Relaxed structures from a DFT study of SiCl4 adsorbed on Co/Si-terminated CoSi(100) precovered with 1.9 (EtCp) per nm²

They can include metastable forms and reference structures, such as a clean host or a free molecule. Learned potentials proposed many of the starting structures, and made any amorphous part.

A slab (C21Cl4Co64H27Si65), relaxed in rev-vdW-DF2 with the first 64 atoms held:
181
Lattice="12.4992 0 0 0 12.4992 0 0 0 27.5" pbc="T T F"
Co 0 2.219 6
Co 6.25 2.219 6
Co 3.125 5.344 6
Co 9.374 5.344 6
Co 0 8.469 6
Co 6.25 8.469 6
Co 3.125 11.594 6
Co 9.374 11.594 6
Si 0.983 0 6.055
Si 7.232 0 6.055
Si 4.107 3.125 6.055
Si 10.357 3.125 6.055
Si 0.983 6.25 6.055
Si 7.232 6.25 6.055
Si 4.107 9.374 6.055
Si 10.357 9.374 6.055
Si 4.687 0.58 6.874
Si 10.937 0.58 6.874
Co 2.468 1.562 6.929
Co 8.718 1.562 6.929
Si 1.562 3.704 6.874
Si 7.812 3.704 6.874
Co 5.593 4.687 6.929
Co 11.842 4.687 6.929
Si 4.687 6.829 6.874
Si 10.937 6.829 6.874
Co 2.468 7.812 6.929
Co 8.718 7.812 6.929
Si 1.562 9.954 6.874
Si 7.812 9.954 6.874
Co 5.593 10.937 6.929
Co 11.842 10.937 6.929
Co 4.687 2.468 8.21
Co 10.937 2.468 8.21
Co 1.562 5.593 8.21
Co 7.812 5.593 8.21
Co 4.687 8.718 8.21
Co 10.937 8.718 8.21
Co 1.562 11.842 8.21
Co 7.812 11.842 8.21
Si 0.58 1.562 8.264
Si 6.829 1.562 8.264
Si 3.704 4.687 8.264
Si 9.954 4.687 8.264
Si 0.58 7.812 8.264
Si 6.829 7.812 8.264
Si 3.704 10.937 8.264
Si 9.954 10.937 8.264
Co 5.344 0 9.138
Co 11.594 0 9.138
Si 3.125 0.983 9.084
Si 9.374 0.983 9.084
Co 2.219 3.125 9.138
Co 8.469 3.125 9.138
Si 0 4.107 9.084
Si 6.25 4.107 9.084
Co 5.344 6.25 9.138
Co 11.594 6.25 9.138
Si 3.125 7.232 9.084
Si 9.374 7.232 9.084
Co 2.219 9.374 9.138
Co 8.469 9.374 9.138
Si 0 10.357 9.084
Si 6.25 10.357 9.084
Co 0.013 2.213 10.419
Co 6.26 2.216 10.419
Co 3.142 5.342 10.422
Co 9.391 5.355 10.42
Co 0.009 8.481 10.422
Co 6.268 8.481 10.428
Co 3.145 11.597 10.419
Co 9.402 11.594 10.421
Si 0.982 0.001 10.492
Si 7.239 0.002 10.481
Si 4.105 3.11 10.492
Si 10.355 3.109 10.482
Si 0.985 6.25 10.482
Si 7.236 6.261 10.48
Si 4.115 9.378 10.493
Si 10.357 9.373 10.508
Si 10.948 0.546 11.346
Si 4.703 0.553 11.343
Co 2.47 1.529 11.328
Co 8.717 1.533 11.32
Si 1.57 3.693 11.287
Si 7.818 3.696 11.279
Co 5.59 4.675 11.307
Co 11.851 4.654 11.299
Si 4.702 6.823 11.314
Si 10.954 6.811 11.303
Co 2.485 7.784 11.294
Si 1.575 9.938 11.296
Si 7.852 9.936 11.328
Co 5.608 10.937 11.338
Co 8.727 7.795 11.369
Co 11.852 10.925 11.361
Co 4.691 2.442 12.593
Co 10.944 2.445 12.575
Co 1.618 5.623 12.59
Co 7.84 5.607 12.568
Co 4.742 8.735 12.617
Co 10.957 8.682 12.616
Co 1.624 11.841 12.59
Co 7.88 11.86 12.578
Si 3.73 4.657 12.832
Si 9.97 4.672 12.822
Si 0.603 7.79 12.849
Si 6.855 7.776 12.815
Si 3.738 10.93 12.836
Si 0.585 1.522 12.852
Si 6.838 1.52 12.858
Si 9.977 10.9 12.867
Co 2.187 3.103 13.382
Co 8.435 3.106 13.369
Si 0.085 4.023 13.419
Si 6.326 4.019 13.397
Co 11.646 6.138 13.398
Si 3.205 7.195 13.435
Co 2.225 9.311 13.395
Si 6.373 10.298 13.434
Co 5.331 6.17 13.472
Si 0.118 10.266 13.474
Si 3.147 0.942 13.579
Si 9.399 0.956 13.568
Si 9.474 7.086 13.569
Co 8.466 9.306 13.557
Co 5.41 12.359 13.56
Co 11.651 12.368 13.551
H 11.696 6.233 15.275
H 2.356 3.222 15.409
H 8.589 3.338 15.377
C 8.15 8.33 15.432
C 4.49 12.166 15.436
C 3.325 0.606 15.55
C 9.037 7.127 15.522
C 10.758 12.302 15.452
C 11.933 0.571 15.637
C 9.592 0.738 15.553
H 7.072 8.268 15.565
C 5.664 0.433 15.66
H 4.39 11.105 15.655
H 10.666 11.249 15.679
H 8.613 6.16 15.82
C 8.932 9.454 15.786
H 6.64 0.005 15.889
H 0.414 0.148 15.852
H 2.388 0.225 15.972
H 8.658 0.382 16.001
C 5.259 1.778 16.038
C 3.891 1.871 16.044
C 11.532 1.925 15.976
C 10.165 2.02 15.991
Cl 5.63 5.888 16.027
H 8.525 10.436 16.025
C 10.291 7.606 16.12
H 0.576 8.197 16.093
H 5.944 2.6 16.247
H 12.217 2.754 16.158
C 9.342 3.242 16.216
H 9.973 4.143 16.152
C 10.235 8.976 16.211
C 3.05 3.075 16.293
H 3.67 3.982 16.334
C 11.479 6.731 16.29
H 11.064 9.602 16.542
H 1.079 6.662 16.831
C 0.259 7.394 16.777
H 11.229 5.852 16.913
Cl 4.062 8.708 16.896
H 1.555 2.06 17.529
C 2.178 2.965 17.549
C 8.556 3.23 17.533
H 7.918 2.337 17.61
H 1.513 3.837 17.647
H 7.912 4.119 17.616
Si 5.04 7.078 17.619
H 0.121 7.827 17.78
H 2.813 2.916 18.447
H 9.246 3.224 18.39
Cl 6.692 7.637 18.668
Cl 3.786 6.002 18.813

A slab (C21Cl4Co64H27Si65), relaxed in rev-vdW-DF2 with the first 64 atoms held:
181
Lattice="12.4992 0 0 0 12.4992 0 0 0 27.5" pbc="T T F"
Co 0 2.219 6
Co 6.25 2.219 6
Co 3.125 5.344 6
Co 9.374 5.344 6
Co 0 8.469 6
Co 6.25 8.469 6
Co 3.125 11.594 6
Co 9.374 11.594 6
Si 0.983 0 6.055
Si 7.232 0 6.055
Si 4.107 3.125 6.055
Si 10.357 3.125 6.055
Si 0.983 6.25 6.055
Si 7.232 6.25 6.055
Si 4.107 9.374 6.055
Si 10.357 9.374 6.055
Si 4.687 0.58 6.874
Si 10.937 0.58 6.874
Co 2.468 1.562 6.929
Co 8.718 1.562 6.929
Si 1.562 3.704 6.874
Si 7.812 3.704 6.874
Co 5.593 4.687 6.929
Co 11.842 4.687 6.929
Si 4.687 6.829 6.874
Si 10.937 6.829 6.874
Co 2.468 7.812 6.929
Co 8.718 7.812 6.929
Si 1.562 9.954 6.874
Si 7.812 9.954 6.874
Co 5.593 10.937 6.929
Co 11.842 10.937 6.929
Co 4.687 2.468 8.21
Co 10.937 2.468 8.21
Co 1.562 5.593 8.21
Co 7.812 5.593 8.21
Co 4.687 8.718 8.21
Co 10.937 8.718 8.21
Co 1.562 11.842 8.21
Co 7.812 11.842 8.21
Si 0.58 1.562 8.264
Si 6.829 1.562 8.264
Si 3.704 4.687 8.264
Si 9.954 4.687 8.264
Si 0.58 7.812 8.264
Si 6.829 7.812 8.264
Si 3.704 10.937 8.264
Si 9.954 10.937 8.264
Co 5.344 0 9.138
Co 11.594 0 9.138
Si 3.125 0.983 9.084
Si 9.374 0.983 9.084
Co 2.219 3.125 9.138
Co 8.469 3.125 9.138
Si 0 4.107 9.084
Si 6.25 4.107 9.084
Co 5.344 6.25 9.138
Co 11.594 6.25 9.138
Si 3.125 7.232 9.084
Si 9.374 7.232 9.084
Co 2.219 9.374 9.138
Co 8.469 9.374 9.138
Si 0 10.357 9.084
Si 6.25 10.357 9.084
Co 0.013 2.213 10.419
Co 6.26 2.216 10.419
Co 3.142 5.342 10.422
Co 9.392 5.355 10.42
Co 0.009 8.481 10.422
Co 6.269 8.481 10.428
Co 3.146 11.597 10.42
Co 9.403 11.595 10.421
Si 0.983 0.001 10.492
Si 7.24 0.002 10.481
Si 4.105 3.11 10.492
Si 10.355 3.109 10.482
Si 0.985 6.251 10.482
Si 7.236 6.261 10.48
Si 4.115 9.378 10.493
Si 10.358 9.374 10.508
Si 10.949 0.547 11.346
Si 4.704 0.553 11.344
Co 2.471 1.529 11.328
Co 8.717 1.534 11.32
Si 1.571 3.694 11.287
Si 7.818 3.696 11.279
Co 5.59 4.675 11.307
Co 11.851 4.654 11.299
Si 4.702 6.823 11.314
Si 10.954 6.811 11.303
Co 2.486 7.784 11.293
Si 1.575 9.938 11.296
Si 7.853 9.936 11.328
Co 5.609 10.937 11.337
Co 8.727 7.795 11.369
Co 11.853 10.925 11.361
Co 4.692 2.442 12.593
Co 10.945 2.446 12.574
Co 1.619 5.623 12.59
Co 7.841 5.607 12.568
Co 4.743 8.736 12.616
Co 10.958 8.682 12.616
Co 1.625 11.842 12.591
Co 7.881 11.861 12.578
Si 3.731 4.658 12.832
Si 9.97 4.672 12.821
Si 0.604 7.79 12.848
Si 6.856 7.776 12.815
Si 3.739 10.93 12.836
Si 0.586 1.523 12.852
Si 6.838 1.52 12.858
Si 9.978 10.901 12.867
Co 2.188 3.104 13.381
Co 8.436 3.107 13.369
Si 0.086 4.024 13.419
Si 6.327 4.019 13.399
Co 11.648 6.138 13.398
Si 3.206 7.195 13.435
Co 2.226 9.312 13.394
Si 6.375 10.297 13.434
Co 5.332 6.171 13.472
Si 0.119 10.267 13.474
Si 3.149 0.944 13.581
Si 9.4 0.957 13.568
Si 9.475 7.087 13.569
Co 8.467 9.307 13.556
Co 5.412 12.357 13.56
Co 11.653 12.368 13.552
H 11.7 6.236 15.275
H 2.386 3.235 15.409
H 8.601 3.345 15.379
C 8.154 8.333 15.432
C 4.491 12.162 15.434
C 9.041 7.13 15.523
C 10.759 12.306 15.453
C 3.331 0.609 15.551
C 11.938 0.568 15.636
C 9.598 0.747 15.554
H 7.076 8.272 15.567
C 5.671 0.42 15.66
H 4.384 11.101 15.651
H 10.662 11.253 15.68
H 8.617 6.164 15.823
C 8.937 9.458 15.783
H 0.416 0.141 15.851
H 6.643 12.484 15.888
H 2.394 0.235 15.977
H 8.662 0.396 16.006
C 5.275 1.767 16.039
C 3.908 1.871 16.045
C 11.544 1.925 15.974
C 10.177 2.027 15.988
Cl 5.637 5.901 16.032
H 8.53 10.44 16.022
H 9.996 4.151 16.132
C 10.296 7.61 16.119
H 0.58 8.201 16.088
H 5.966 2.584 16.249
H 12.233 2.751 16.155
C 9.362 3.255 16.211
C 10.24 8.98 16.207
C 3.075 3.08 16.295
H 3.703 3.982 16.34
C 11.484 6.735 16.289
H 11.07 9.606 16.536
H 1.084 6.668 16.828
C 0.264 7.399 16.773
H 11.234 5.858 16.914
Cl 4.038 8.706 16.89
H 1.568 2.074 17.524
C 2.198 2.974 17.548
C 8.59 3.259 17.536
H 7.947 2.37 17.628
H 1.539 3.851 17.644
H 7.952 4.152 17.619
Si 5.035 7.09 17.619
H 0.127 7.834 17.776
H 2.829 2.92 18.448
H 9.289 3.256 18.386
Cl 6.681 7.673 18.665
Cl 3.795 6.006 18.82

A slab (C21Cl4Co64H27Si65), relaxed in rev-vdW-DF2 with the first 64 atoms held:
181
Lattice="12.4992 0 0 0 12.4992 0 0 0 27.5" pbc="T T F"
Co 0 2.219 6
Co 6.25 2.219 6
Co 3.125 5.344 6
Co 9.374 5.344 6
Co 0 8.469 6
Co 6.25 8.469 6
Co 3.125 11.594 6
Co 9.374 11.594 6
Si 0.983 0 6.055
Si 7.232 0 6.055
Si 4.107 3.125 6.055
Si 10.357 3.125 6.055
Si 0.983 6.25 6.055
Si 7.232 6.25 6.055
Si 4.107 9.374 6.055
Si 10.357 9.374 6.055
Si 4.687 0.58 6.874
Si 10.937 0.58 6.874
Co 2.468 1.562 6.929
Co 8.718 1.562 6.929
Si 1.562 3.704 6.874
Si 7.812 3.704 6.874
Co 5.593 4.687 6.929
Co 11.842 4.687 6.929
Si 4.687 6.829 6.874
Si 10.937 6.829 6.874
Co 2.468 7.812 6.929
Co 8.718 7.812 6.929
Si 1.562 9.954 6.874
Si 7.812 9.954 6.874
Co 5.593 10.937 6.929
Co 11.842 10.937 6.929
Co 4.687 2.468 8.21
Co 10.937 2.468 8.21
Co 1.562 5.593 8.21
Co 7.812 5.593 8.21
Co 4.687 8.718 8.21
Co 10.937 8.718 8.21
Co 1.562 11.842 8.21
Co 7.812 11.842 8.21
Si 0.58 1.562 8.264
Si 6.829 1.562 8.264
Si 3.704 4.687 8.264
Si 9.954 4.687 8.264
Si 0.58 7.812 8.264
Si 6.829 7.812 8.264
Si 3.704 10.937 8.264
Si 9.954 10.937 8.264
Co 5.344 0 9.138
Co 11.594 0 9.138
Si 3.125 0.983 9.084
Si 9.374 0.983 9.084
Co 2.219 3.125 9.138
Co 8.469 3.125 9.138
Si 0 4.107 9.084
Si 6.25 4.107 9.084
Co 5.344 6.25 9.138
Co 11.594 6.25 9.138
Si 3.125 7.232 9.084
Si 9.374 7.232 9.084
Co 2.219 9.374 9.138
Co 8.469 9.374 9.138
Si 0 10.357 9.084
Si 6.25 10.357 9.084
Co 0.02 2.235 10.427
Co 6.259 2.232 10.425
Co 3.154 5.345 10.423
Co 9.395 5.348 10.421
Co 0.01 8.46 10.417
Co 6.262 8.462 10.419
Co 3.139 11.606 10.423
Co 9.388 11.592 10.417
Si 0.984 0.01 10.484
Si 7.234 0.004 10.482
Si 4.108 3.124 10.51
Si 10.365 3.131 10.495
Si 0.992 6.253 10.484
Si 7.232 6.25 10.494
Si 4.104 9.358 10.484
Si 10.354 9.357 10.487
Si 4.704 0.562 11.304
Si 10.947 0.575 11.292
Co 8.737 1.534 11.298
Si 1.604 3.689 11.332
Si 7.827 3.688 11.299
Co 11.861 4.689 11.338
Si 4.7 6.795 11.349
Si 10.953 6.804 11.344
Co 2.468 7.785 11.324
Co 8.72 7.779 11.327
Si 1.559 9.944 11.286
Si 7.819 9.945 11.284
Co 5.6 10.904 11.299
Co 11.845 10.909 11.289
Co 2.476 1.548 11.372
Co 5.605 4.674 11.363
Co 4.707 2.432 12.622
Co 10.998 2.491 12.617
Co 1.633 5.615 12.582
Co 7.878 5.594 12.595
Co 4.697 8.695 12.577
Co 10.946 8.695 12.587
Co 1.586 11.858 12.574
Co 7.866 11.874 12.586
Si 0.615 1.541 12.826
Si 9.989 4.686 12.836
Si 3.72 10.92 12.815
Si 9.987 10.914 12.822
Si 6.854 1.536 12.853
Si 3.728 4.651 12.87
Si 0.587 7.78 12.864
Si 6.838 7.774 12.856
Si 9.479 0.928 13.439
Co 8.481 3.055 13.395
Si 0.127 4.055 13.439
Co 2.183 9.361 13.375
Co 8.444 9.363 13.372
Si 0.067 10.299 13.428
Si 6.339 10.272 13.42
Co 5.395 12.383 13.401
Co 11.587 12.441 13.389
Si 6.373 4.014 13.474
Si 3.221 0.834 13.57
Co 2.214 3.056 13.573
Co 5.409 6.112 13.553
Co 11.662 6.113 13.563
Si 3.153 7.213 13.575
Si 9.4 7.207 13.583
H 8.838 9.636 15.33
H 5.416 12.459 15.271
C 1.865 2.05 15.439
C 10.723 5.937 15.43
C 4.513 6.032 15.45
H 2.401 9.585 15.38
C 2.76 0.851 15.518
C 9.586 6.913 15.549
H 0.786 1.972 15.582
H 10.586 4.876 15.634
C 5.701 6.778 15.643
C 3.363 6.987 15.556
H 4.4 4.978 15.669
C 11.92 6.66 15.663
C 2.646 3.175 15.8
H 2.338 12.378 15.797
H 0.379 6.198 15.899
H 6.674 6.338 15.851
H 2.237 4.155 16.049
H 2.425 6.645 16.01
H 8.647 6.569 15.995
C 5.325 8.136 15.994
C 3.959 8.257 16.001
H 10.895 10.923 15.999
C 4.011 1.33 16.123
H 6.788 1.926 16.095
C 11.56 8.016 16.053
C 10.196 8.157 16.054
C 3.951 2.699 16.222
H 6.029 8.947 16.188
C 3.15 9.489 16.222
H 3.789 10.383 16.152
C 5.199 0.455 16.288
H 12.277 8.803 16.281
C 9.385 9.383 16.294
H 4.778 3.326 16.555
Cl 10.125 2.368 16.691
H 7.298 0.39 16.828
C 6.475 1.119 16.776
C 10.149 10.616 16.752
H 9.468 11.466 16.908
H 4.951 12.075 16.909
H 8.56 9.15 16.994
C 2.36 9.493 17.536
H 1.726 8.598 17.624
H 1.712 10.38 17.605
H 10.678 10.423 17.699
H 6.333 1.549 17.779
Cl 7.805 4.446 17.878
Si 9.502 3.405 18.335
H 3.047 9.502 18.395
Cl 10.952 4.71 18.913
Cl 9.097 2.099 19.845

A slab (C21Cl4Co64H27Si65), relaxed in rev-vdW-DF2 with the first 64 atoms held:
181
Lattice="12.4992 0 0 0 12.4992 0 0 0 27.5" pbc="T T F"
Co 0 2.219 6
Co 6.25 2.219 6
Co 3.125 5.344 6
Co 9.374 5.344 6
Co 0 8.469 6
Co 6.25 8.469 6
Co 3.125 11.594 6
Co 9.374 11.594 6
Si 0.983 0 6.055
Si 7.232 0 6.055
Si 4.107 3.125 6.055
Si 10.357 3.125 6.055
Si 0.983 6.25 6.055
Si 7.232 6.25 6.055
Si 4.107 9.374 6.055
Si 10.357 9.374 6.055
Si 4.687 0.58 6.874
Si 10.937 0.58 6.874
Co 2.468 1.562 6.929
Co 8.718 1.562 6.929
Si 1.562 3.704 6.874
Si 7.812 3.704 6.874
Co 5.593 4.687 6.929
Co 11.842 4.687 6.929
Si 4.687 6.829 6.874
Si 10.937 6.829 6.874
Co 2.468 7.812 6.929
Co 8.718 7.812 6.929
Si 1.562 9.954 6.874
Si 7.812 9.954 6.874
Co 5.593 10.937 6.929
Co 11.842 10.937 6.929
Co 4.687 2.468 8.21
Co 10.937 2.468 8.21
Co 1.562 5.593 8.21
Co 7.812 5.593 8.21
Co 4.687 8.718 8.21
Co 10.937 8.718 8.21
Co 1.562 11.842 8.21
Co 7.812 11.842 8.21
Si 0.58 1.562 8.264
Si 6.829 1.562 8.264
Si 3.704 4.687 8.264
Si 9.954 4.687 8.264
Si 0.58 7.812 8.264
Si 6.829 7.812 8.264
Si 3.704 10.937 8.264
Si 9.954 10.937 8.264
Co 5.344 0 9.138
Co 11.594 0 9.138
Si 3.125 0.983 9.084
Si 9.374 0.983 9.084
Co 2.219 3.125 9.138
Co 8.469 3.125 9.138
Si 0 4.107 9.084
Si 6.25 4.107 9.084
Co 5.344 6.25 9.138
Co 11.594 6.25 9.138
Si 3.125 7.232 9.084
Si 9.374 7.232 9.084
Co 2.219 9.374 9.138
Co 8.469 9.374 9.138
Si 0 10.357 9.084
Si 6.25 10.357 9.084
Co 0.013 2.213 10.419
Co 6.26 2.216 10.419
Co 3.142 5.342 10.422
Co 9.392 5.355 10.42
Co 0.009 8.481 10.422
Co 6.269 8.481 10.428
Co 3.146 11.597 10.42
Co 9.402 11.594 10.421
Si 0.983 0.001 10.492
Si 7.24 0.002 10.481
Si 4.105 3.11 10.491
Si 10.356 3.109 10.482
Si 0.985 6.251 10.482
Si 7.236 6.261 10.48
Si 4.115 9.378 10.493
Si 10.357 9.373 10.508
Si 10.948 0.546 11.346
Si 4.703 0.553 11.344
Co 2.471 1.529 11.328
Co 8.717 1.533 11.32
Si 1.571 3.694 11.287
Si 7.818 3.696 11.278
Co 5.59 4.675 11.306
Co 11.852 4.654 11.299
Si 4.702 6.823 11.314
Si 10.955 6.811 11.303
Co 2.486 7.784 11.294
Si 1.575 9.938 11.296
Si 7.852 9.936 11.328
Co 5.609 10.937 11.338
Co 8.727 7.795 11.369
Co 11.852 10.925 11.361
Co 4.692 2.442 12.593
Co 10.945 2.446 12.574
Co 1.619 5.623 12.59
Co 7.841 5.607 12.568
Co 4.743 8.735 12.617
Co 10.958 8.682 12.616
Co 1.624 11.841 12.59
Co 7.88 11.86 12.578
Si 3.731 4.658 12.832
Si 9.971 4.672 12.821
Si 0.604 7.79 12.848
Si 6.856 7.776 12.815
Si 3.738 10.93 12.836
Si 0.586 1.522 12.852
Si 6.838 1.52 12.858
Si 9.978 10.9 12.867
Co 2.188 3.104 13.381
Co 8.436 3.107 13.368
Si 0.086 4.024 13.419
Si 6.327 4.018 13.397
Co 11.648 6.138 13.397
Si 3.206 7.195 13.437
Co 2.226 9.311 13.395
Si 6.375 10.298 13.434
Co 5.332 6.17 13.471
Si 0.119 10.266 13.474
Si 3.147 0.943 13.58
Si 9.4 0.958 13.567
Si 9.475 7.086 13.569
Co 8.466 9.306 13.557
Co 5.411 12.358 13.561
Co 11.652 12.367 13.551
H 11.705 6.244 15.275
H 2.376 3.233 15.407
H 8.606 3.349 15.377
C 8.151 8.328 15.431
C 4.488 12.164 15.434
C 3.327 0.611 15.55
C 9.042 7.127 15.522
C 10.754 12.303 15.451
C 11.935 0.562 15.637
C 9.595 0.747 15.552
H 7.073 8.263 15.563
C 5.667 0.423 15.66
H 4.381 11.103 15.651
H 10.653 11.25 15.676
H 8.621 6.16 15.822
C 8.93 9.455 15.784
H 0.411 0.131 15.853
H 6.639 12.488 15.89
H 2.39 0.236 15.975
H 8.659 0.398 16.003
C 5.269 1.77 16.039
C 3.902 1.873 16.044
C 11.544 1.92 15.975
C 10.177 2.026 15.988
Cl 5.648 5.877 16.028
H 8.519 10.435 16.025
H 10.003 4.15 16.132
C 10.295 7.612 16.119
H 0.578 8.212 16.087
H 5.96 2.588 16.248
H 12.235 2.743 16.157
C 9.365 3.255 16.21
C 10.234 8.981 16.21
C 3.069 3.082 16.292
H 3.695 3.985 16.332
C 11.487 6.741 16.289
H 11.061 9.61 16.541
H 1.088 6.681 16.829
C 0.265 7.41 16.774
H 11.241 5.862 16.914
Cl 4.128 8.715 16.915
H 1.567 2.078 17.53
C 2.196 2.98 17.548
C 8.591 3.261 17.533
H 7.944 2.376 17.622
H 1.537 3.856 17.644
H 7.957 4.158 17.616
Si 5.082 7.067 17.628
H 0.127 7.846 17.776
H 2.83 2.929 18.446
H 9.288 3.254 18.384
Cl 6.746 7.594 18.674
Cl 3.816 6.004 18.822
